Calculations on Co<sub>3</sub>Sn<sub>2</sub> (No. 166) with r²SCAN yield a field gradient Vzz (Co) of 2.59 ×10²¹ V/m², a field gradient's asymmetry (Co) of 0.07, a quadrupole coupling size (Co) of 26.3 MHz and a highest NQR line (Co) of 5.63 MHz.
Calculations on Ca<sub>2</sub>MgIr<sub>2</sub> (No. 71) with r²SCAN yield a field gradient Vzz (Ir) of -18.0 ×10²¹ V/m², a field gradient's asymmetry (Ir) of 0.69, a quadrupole coupling size (Ir) of 355 MHz and a highest NQR line (Ir) of 191 MHz.
With r²SCAN, we obtain for Ca<sub>3</sub>Pd<sub>6</sub>PtB<sub>2</sub> (No. 166) a field gradient Vzz (Pt) of -30.7 ×10²¹ V/m² and a field gradient's asymmetry (Pt) of 0.00.
Calculations on Ir (No. 136) with r²SCAN yield a field gradient Vzz (Ir) of 3.10 ×10²¹ V/m², a field gradient's asymmetry (Ir) of 0.28, a quadrupole coupling size (Ir) of 61.2 MHz and a highest NQR line (Ir) of 31.0 MHz.